DFT results

We ran r2SCAN on a dilute Ru impurity in AlB2-type tantalum diboride (remark: it replaces Ta; with a chemical potential of -1.32 eV for the replaced atom) and found that its E_sol relative to the pure solute element is 0.89 eV.
When the (021) surface of AuTe2Cl (Cmcm) (ending in Cl over Te) is calculated with r2SCAN+rVV10, the shift of the outer Cl atoms toward the vacuum, relative to the slab midplane is -0.29 Å.
We ran r2SCAN with HSE06 band edges on the oxygen self-interstitial (O_i) in tetragonal strontium tin oxide (No. 140) (remark: further charges may be stable) and found that its emission FWHM at 300 K for hole capture in charge state -2 is 0.65 eV.
We ran r2SCAN+U on a chemically disordered alloy of Al0.75V1.25O3 (No. 15) and found that its ΔE_mix is 33.7 meV atom⁻¹, its symmetric Margules parameter W is 0.359 eV per shared site, its crystallographic density Dx is 4.59 g/cm³ and its V/V_Vegard − 1 is 0.5 %.
When the (20-1) face of monoclinic Au2IrMg8 (No. 12) (Mg-terminated, with Au beneath) is calculated with r2SCAN, the shift of the outer Mg atoms toward the vacuum, relative to the slab midplane is -0.03 Å.
We ran r2SCAN+rVV10 on a learned potential's paths on Se_i diffusion in orthorhombic Se2Ta3 (No. 39) (ion charge: -2, path: the easiest) and found that its activation barrier for hopping is 1.82 eV.
When substitutional oxygen on the arsenic site (O_As) in cubic ordered In0.75Al0.25As (No. 215) is calculated with r2SCAN+rVV10 with HSE06 band edges (remark: further charges may be stable), the (+1/-1) transition level above the valence band is 0.75 eV and the (+1/-1) transition level below the conduction band is 0.28 eV.
We ran HSE06 on Cl_i diffusion in zinc blende boron nitride (No. 216) (singly positive) and found that its 3D migration barrier is 2.86 eV.
When the (111) face of cubic FeGeMn2 (No. 216) (Mn-terminated, with Ge beneath) is calculated with r2SCAN, the work function φ is 3.34 eV.
When substitutional magnesium adjacent to substitutional magnesium (Mg_C–Mg_C) in cubic diamond (carbon) is calculated with HSE06 (remark: Mg_C–Mg_C(+2) is lower with its parts further apart; Mg_C–Mg_C(+2) may not be converged; a lower state of Mg_C–Mg_C(+2) may be missing), the metastable (+2/+1) double donor level above the valence band is 2.06 eV and the metastable (+2/+1) double donor level below the conduction band is 3.25 eV.
When substitutional beryllium on the gallium site adjacent to an arsenic-site vacancy (Be_Ga–V_As) in GaAs (gallium(III) arsenide) is calculated with HSE06 (remark: the host may rearrange around Be_Ga–v_As(-2); v_As can rearrange into a lower defect), the complex binding energy for EF at the CBM (isolated defects minus complex) is -0.15 eV.
When the (10-10) surface of BaMg2FeH8 (P-3m1) (ending in MgH2 over 2 H) is calculated with r2SCAN, the surface energy is 0.51 J m-2.
When substitutional silicon on the phosphorus site (Si_P) in tetragonal BeLiP (No. 129) is calculated with r2SCAN with HSE06 band edges, the (+1/0) donor level above the valence band is 0.14 eV, the (+1/0) donor level below the conduction band is 1.63 eV, the (0/-1) acceptor level above the valence band is 0.35 eV and the (0/-1) acceptor level below the conduction band is 1.42 eV.
We ran r2SCAN+U on 2H-copper(I) chromite and found that its ΔE_hull is 0.0 meV atom⁻¹ and its crystallographic density Dx is 5.62 g/cm³.
We ran r2SCAN+rVV10 on the (100) face of monoclinic Sr(H2PO2)2 (strontium phosphinate) (No. 15) (terminated by 2 H, with P beneath) and found that its shift of the outer H atoms toward the vacuum, relative to the slab midplane is 0.01 Å.
We ran r2SCAN+rVV10 with HSE06 band edges on a magnesium-site vacancy (V_Mg) in cubic ordered Mg0.25Cd0.75S (No. 215) (in the growth environment that most promotes this defect) (remark: further charges may be stable) and found that its defect formation energy with EF halfway between the VBM and CBM is 2.17 eV.